Simulation summary

the bond-breaking step CO<sub>2</sub>* → CO* + O* on oxygen-precovered rhodium (111), 9.9 O nm⁻² (1.01 nm² cell) was studied in harmonic transition-state theory on RPBE//rev-vdW-DF2 (remark: the layer rearranges into a higher form than its reference, and a lower one may exist; the search may have missed a lower arrangement of the layer), where its log10 k<sub>b</sub> (s⁻¹ per site, unit coverages) at 300 °C equals 3.7. Zn substituting for one Si atom in the top layer of Si/Ti-terminated TiSi(210) (axes b < c < a) was studied in BEEF-vdW on rescaled rev-vdW-DF2 geometries (remark: the same calculation in rev-vdW-DF2 missed its lab check on pure metals), where its formation energy of substitutional Zn on the Si site (referenced to the elemental solids) equals 1.45 eV and its E<sub>seg</sub> (vs. equivalent site 5.0 Å deep, negative when this site is preferred) equals 0.18 eV.